Computed values

At the r²SCAN level, platinum aluminum silicide (Pt3AlSi5) in No. 15 shows a volume-normalised absorption cross-section of a small spherical particle in water over 400–700 nm of 18 μm²/μm³ and a volume-normalised absorption cross-section of a small spherical particle in water over 700–1350 nm of 8.4 μm²/μm³.